DFT results

α-cristobalite SiO₂(101) surface with 4.9 single silanol groups per nm², band of the Si-O stretch of O bonded to Al and Si (mixed with the bend of OH bonded to Al and Si; one mode per cell) at the reacting site after the step O-SiMe3* + AlMe2(OiPr) → O-AlMe(OiPr)* + SiMe4 (earlier: SiMe3(NMe2) binds at O-H and loses NMe2 as HNMe2), 1.6 nm² supercell by rev-vdW-DF2 (remark: the product may have lower forms) → mean internuclear distance r of the bonds taking part in the stretch 1.599 Å